First-principles data

Crystal	Case	Functional	Remark	Result
SiCl4 adsorbed on Si(100)-(2×1), with one F on each dimer atom	coverage 0.85 per nm², intact	r2SCAN+rVV10	-	slab deformation energy 0.08 eV; distortion energy of the adsorbate, E_dist,ads 0.01 eV; interaction energy between the deformed adsorbate and the deformed surface -0.42 eV; E_ads,nl (nonlocal dispersion part of the adsorption energy) -0.32 eV; ΔZPVE upon adsorption 0.02 eV; highest-frequency harmonic mode of the adsorbate 614 1/cm
CH4 on the bare Cu2O(111) surface	molecular adsorption, coverage 0.81 nm⁻²	r2SCAN+rVV10	distant slab atoms move, so it may depend on the cell's size; the surface is metastable, as it has a lower form	slab deformation energy 0.23 eV; distortion energy of the adsorbate, E_dist,ads 0.06 eV; interaction energy between the deformed adsorbate and the deformed surface -0.62 eV; E_ads,nl (nonlocal dispersion part of the adsorption energy) -0.14 eV; ΔZPVE upon adsorption 0.02 eV; highest-frequency harmonic mode of the adsorbate 3173 1/cm
Ta(OMe)5 adsorbed on hydroxylated α-Al2O3(0001), with 15.3 bridging OH per nm²	coverage 0.73 per nm², intact	r2SCAN+rVV10	-	slab deformation energy 0.73 eV; distortion energy of the adsorbate, E_dist,ads 1.19 eV; interaction energy between the deformed adsorbate and the deformed surface -3.75 eV; E_ads,nl (nonlocal dispersion part of the adsorption energy) -0.73 eV
PhSH adsorbed on TiN(111), with a full layer of O in the places of the next N, and H on one O in three	molecular adsorption, coverage 1.08 nm⁻²	r2SCAN+rVV10	an idealized termination	slab deformation energy 0.03 eV; distortion energy of the adsorbate, E_dist,ads 0.04 eV; interaction energy between the deformed adsorbate and the deformed surface -0.93 eV; E_ads,nl (nonlocal dispersion part of the adsorption energy) -0.46 eV
SiH3(NiPr2) adsorbed on a freestanding MoS2 monolayer with one S vacancy per 16 top-layer S sites	molecular adsorption, coverage 0.72 nm⁻²	r2SCAN+rVV10	-	slab deformation energy 0.00 eV; distortion energy of the adsorbate, E_dist,ads 0.02 eV; interaction energy between the deformed adsorbate and the deformed surface -0.56 eV; E_ads,nl (nonlocal dispersion part of the adsorption energy) -0.43 eV
NO2 on the (101) face of low-cristobalite SiO2 bearing 4.9 single silanol groups per nm²	molecular adsorption, coverage 0.61 nm⁻²	r2SCAN+rVV10	-	slab deformation energy 0.06 eV; distortion energy of the adsorbate, E_dist,ads 0.00 eV; interaction energy between the deformed adsorbate and the deformed surface -0.33 eV; E_ads,nl (nonlocal dispersion part of the adsorption energy) -0.13 eV; ΔZPVE upon adsorption 0.03 eV; highest-frequency harmonic mode of the adsorbate 1695 1/cm
Pt(MeCp)Me3 adsorbed on β-Si3N4(0001) with 6.0 OH and 6.0 NH per nm²	molecular adsorption, coverage 0.67 nm⁻²	r2SCAN+rVV10	the surface is metastable, as it has a lower form	slab deformation energy 0.16 eV; distortion energy of the adsorbate, E_dist,ads 0.06 eV; interaction energy between the deformed adsorbate and the deformed surface -0.87 eV; E_ads,nl (nonlocal dispersion part of the adsorption energy) -0.46 eV
O3/Rh(111), clean surface	molecular adsorption, coverage 1.01 nm⁻²	r2SCAN+rVV10	at best metastable, as a reacted form is lower in r2SCAN+rVV10	slab deformation energy 0.11 eV; distortion energy of the adsorbate, E_dist,ads 1.42 eV; interaction energy between the deformed adsorbate and the deformed surface -4.70 eV; E_ads,nl (nonlocal dispersion part of the adsorption energy) -0.28 eV; ΔZPVE upon adsorption 0.00 eV; highest-frequency harmonic mode of the adsorbate 722 1/cm
SiF4 adsorbed on bare Ge(100), with buckled dimers (p(2×2))	coverage 0.78 per nm², intact	r2SCAN+rVV10	-	slab deformation energy 0.00 eV; distortion energy of the adsorbate, E_dist,ads 0.00 eV; interaction energy between the deformed adsorbate and the deformed surface -0.31 eV; E_ads,nl (nonlocal dispersion part of the adsorption energy) -0.17 eV; ΔZPVE upon adsorption 0.01 eV; highest-frequency harmonic mode of the adsorbate 1021 1/cm
H adatom on hydroxylated monoclinic ZrO2(-111) with 4.5 bridging OH per nm²	at an adsorbate coverage of 0.75 per square nanometre	r2SCAN+rVV10	a bond of the surface opens	slab deformation energy 1.39 eV; interaction energy between the deformed adsorbate and the deformed surface -2.37 eV; E_ads,nl (nonlocal dispersion part of the adsorption energy) -0.01 eV; ΔZPVE upon adsorption 0.31 eV; highest-frequency harmonic mode of the adsorbate 3527 1/cm
MeSH adsorbed on 4H-SiC(0001), with one OH on each top Si atom	molecular adsorption, coverage 1.02 nm⁻²	r2SCAN+rVV10	an idealized termination	slab deformation energy 0.10 eV; distortion energy of the adsorbate, E_dist,ads 0.00 eV; interaction energy between the deformed adsorbate and the deformed surface -0.41 eV; E_ads,nl (nonlocal dispersion part of the adsorption energy) -0.17 eV; ΔZPVE upon adsorption 0.03 eV; highest-frequency harmonic mode of the adsorbate 3147 1/cm
H2O adsorbed on the hydroxylated (0001) surface of wurtzite ZnO with 5.6 bridging OH per nm²	molecular adsorption, coverage 0.92 nm⁻²	r2SCAN+rVV10	the slab has an unscreened polarization field; a bond of the surface opens	slab deformation energy 0.77 eV; distortion energy of the adsorbate, E_dist,ads 0.10 eV; interaction energy between the deformed adsorbate and the deformed surface -2.03 eV; E_ads,nl (nonlocal dispersion part of the adsorption energy) -0.09 eV; ΔZPVE upon adsorption 0.12 eV; highest-frequency harmonic mode of the adsorbate 3131 1/cm
C2H4 adsorbed on fluorinated monoclinic HfO2(-111), with 18.3 F per nm²	coverage 0.76 per nm², intact	r2SCAN+rVV10	the surface is metastable, as it has a lower form	slab deformation energy 0.13 eV; distortion energy of the adsorbate, E_dist,ads 0.01 eV; interaction energy between the deformed adsorbate and the deformed surface -0.62 eV; E_ads,nl (nonlocal dispersion part of the adsorption energy) -0.24 eV; ΔZPVE upon adsorption 0.07 eV; highest-frequency harmonic mode of the adsorbate 3234 1/cm
atomic H adsorbed on AlN(0001), with three F for every four top Al atoms	at an adsorbate coverage of 1.00 per square nanometre	r2SCAN+rVV10	the slab has an unscreened polarization field; a bond of the surface opens	slab deformation energy 2.34 eV; interaction energy between the deformed adsorbate and the deformed surface -3.18 eV; E_ads,nl (nonlocal dispersion part of the adsorption energy) -0.01 eV; ΔZPVE upon adsorption 0.31 eV; highest-frequency harmonic mode of the adsorbate 3176 1/cm
HBr adsorbed on hydroxylated β-Ga2O3(010) with 5.8 terminal OH and 5.8 bridging OH per nm²	molecular adsorption, coverage 0.73 nm⁻²	r2SCAN+rVV10	at best metastable, as a reacted form is lower in r2SCAN+rVV10	slab deformation energy 0.13 eV; distortion energy of the adsorbate, E_dist,ads 0.01 eV; interaction energy between the deformed adsorbate and the deformed surface -0.54 eV; E_ads,nl (nonlocal dispersion part of the adsorption energy) -0.19 eV; ΔZPVE upon adsorption 0.05 eV; highest-frequency harmonic mode of the adsorbate 2310 1/cm
P(OEt)3 adsorbed on bare Cu(111)	molecular adsorption, coverage 0.67 nm⁻²	r2SCAN+rVV10	-	slab deformation energy 0.06 eV; distortion energy of the adsorbate, E_dist,ads 0.11 eV; interaction energy between the deformed adsorbate and the deformed surface -2.33 eV; E_ads,nl (nonlocal dispersion part of the adsorption energy) -0.78 eV
EtOH adsorbed on chlorinated rutile TiO2(110), with 2.6 terminal Cl and 2.6 bridging Cl per nm²	molecular adsorption, coverage 0.87 nm⁻²	r2SCAN+rVV10	-	slab deformation energy 0.36 eV; distortion energy of the adsorbate, E_dist,ads 0.07 eV; interaction energy between the deformed adsorbate and the deformed surface -2.05 eV; E_ads,nl (nonlocal dispersion part of the adsorption energy) -0.35 eV
ZnMe2 adsorbed on bare Mo(110)	molecular adsorption, coverage 0.89 nm⁻²	r2SCAN+rVV10	at best metastable, as a reacted form is lower in r2SCAN+rVV10	slab deformation energy 0.17 eV; distortion energy of the adsorbate, E_dist,ads 0.51 eV; interaction energy between the deformed adsorbate and the deformed surface -2.33 eV; E_ads,nl (nonlocal dispersion part of the adsorption energy) -0.44 eV
MoO2Cl2/Ru(0001), clean surface	molecular adsorption, coverage 0.99 nm⁻²	r2SCAN+rVV10	partly dissociated, with a bond stretched by over 18%; at best metastable, as a reacted form is lower in r2SCAN+rVV10	slab deformation energy 0.38 eV; distortion energy of the adsorbate, E_dist,ads 5.22 eV; interaction energy between the deformed adsorbate and the deformed surface -9.29 eV; E_ads,nl (nonlocal dispersion part of the adsorption energy) -0.77 eV; ΔZPVE upon adsorption 0.00 eV; highest-frequency harmonic mode of the adsorbate 773 1/cm
clean NiSi(010) with adsorbed C2H2, face indexed in Pnma with b the shortest axis	molecular adsorption, coverage 0.89 nm⁻²	r2SCAN+rVV10	the thin slab distorts; the surface is metastable, as it has a lower form	slab deformation energy 0.25 eV; distortion energy of the adsorbate, E_dist,ads 2.89 eV; interaction energy between the deformed adsorbate and the deformed surface -6.23 eV; E_ads,nl (nonlocal dispersion part of the adsorption energy) -0.20 eV; ΔZPVE upon adsorption 0.11 eV; highest-frequency harmonic mode of the adsorbate 3098 1/cm
MoF6 on the bare RuAl(110) surface	molecular adsorption, coverage 1.00 nm⁻²	r2SCAN+rVV10	partly dissociated, with a bond stretched by over 18%; at best metastable, as a reacted form is lower in r2SCAN+rVV10	slab deformation energy 0.82 eV; distortion energy of the adsorbate, E_dist,ads 6.94 eV; interaction energy between the deformed adsorbate and the deformed surface -11.01 eV; E_ads,nl (nonlocal dispersion part of the adsorption energy) -0.55 eV
HNMe2 adsorbed on bare CoSi2(111), ending in a Si-Co-Si trilayer	coverage 0.91 per nm², intact	r2SCAN+rVV10	-	slab deformation energy 0.06 eV; distortion energy of the adsorbate, E_dist,ads 0.07 eV; interaction energy between the deformed adsorbate and the deformed surface -1.66 eV; E_ads,nl (nonlocal dispersion part of the adsorption energy) -0.32 eV
SiMe2Cl2 adsorbed on Si0.5Ge0.5(100)-(2×1), with one H on each dimer atom	molecular adsorption, coverage 0.82 nm⁻²	r2SCAN+rVV10	one random arrangement of the alloy	slab deformation energy 0.01 eV; distortion energy of the adsorbate, E_dist,ads 0.00 eV; interaction energy between the deformed adsorbate and the deformed surface -0.34 eV; E_ads,nl (nonlocal dispersion part of the adsorption energy) -0.29 eV
MeNH2 adsorbed on bare C54-TiSi2(001)	molecular adsorption, coverage 0.64 nm⁻²	r2SCAN+rVV10	the thin slab distorts; the surface is metastable, as it has a lower form	slab deformation energy 0.06 eV; distortion energy of the adsorbate, E_dist,ads 0.02 eV; interaction energy between the deformed adsorbate and the deformed surface -1.59 eV; E_ads,nl (nonlocal dispersion part of the adsorption energy) -0.21 eV